Q: What does SevenNet-0 (machine-learned potential) give for Cu2Fe5Pd (Imm2)?
A: The formation energy is 0.05 eV per atom.

Q: What does r2SCAN meta-GGA give for SrVAsO6 (P312)?
A: The formation energy is -2.37 eV per atom.

Task: estimate the PBE+U result for AgCuNiO2 (Pnma).
Answer: formation energy -0.45 eV per atom

Q: What does r2SCAN meta-GGA give for Pd3Au2AgIn2 (R3m)?
A: The formation energy is -0.35 eV per atom.

Q: What does DFT-LDA give for Cs2KCoC6N6 (Fm-3m) (remark: doubtful: it includes the strain energy of another functional's geometry)?
A: The formation energy is -0.14 eV per atom.

Q: What does PET-MAD-S 1.6 (machine-learned potential) give for Pd3TeSSe4 (P3m1) (remark: doubtful: it includes the strain energy of another functional's geometry)?
A: The formation energy is -0.29 eV per atom.

Q: What does HSE06 hybrid DFT give for CaLaCu2Si4 (Amm2)?
A: The formation energy is -0.50 eV per atom.

Task: estimate the GGA-PBEsol result for SnGe2Si13 (P-42m).
Answer: formation energy 0.04 eV per atom

Task: estimate the GGA-PBEsol result for NbRuAl (Amm2).
Answer: formation energy -0.34 eV per atom

Q: What does DFT-LDA give for MgIrLi2 (F-43m)?
A: The formation energy is -0.13 eV per atom.

Q: What does GGA-PBEsol give for LiAg2PSe4 (I-4)?
A: The formation energy is -0.29 eV per atom.

Q: What does AM05 give for KPbGeO3F (P-6m2) (remark: doubtful: it includes the strain energy of another functional's geometry)?
A: The formation energy is -1.53 eV per atom.